Calculated properties

We ran a mean-field microkinetic model on r²SCAN+rVV10//rev-vdW-DF2 (worse than guessing on published processes) on thermal ALD Cu from Cu(hfac)(COD) with subsequent Al(CH3)3 exposures on Cu(111) (doses: 10 Pa for 2 s then 100 Pa for 10 s, with 5 s purges, cod: 1,5-cyclooctadiene, hfac: hexafluoroacetylacetonate) (remark: this model missed its lab check; the precursor already loosens a ligand as it lands; the model has no sink for the precursor's carbon, so any that stays limits growth; unlimited, CVD-like growth from an endless supply of gas, with solid C favoured) and found that its net Cu deposition per ALD cycle at 100 °C is 1.0 atoms/nm².